r²SCAN gives an O atom (bonded to 2 In and 2 Zn; 2.84 Å from the defect) at an O vacancy holding two H (charge +2; as one H on metal and a hydroxyl; the missing O was bonded to 1 In and 3 Zn; nearest metals Zn at 1.9 Å, In at 1.9 Å, Zn at 2.0 Å, Zn at 3.1 Å and Zn at 3.2 Å) in underdense amorphous InGaZnO4 of density 4.75 g/cm³ (remark: not checked against measurements; a learned potential made the glass; without the cell's charged background, about 0.2 eV higher per unit of positive charge; with the core hole its sign may differ) an O 1s binding energy shift in the initial-state approximation, relative to the O mean in the pristine film of 0.55 eV and an initial-state O 1s core-level shift (CLS) from the same atom's binding energy in the pristine structure of 0.45 eV.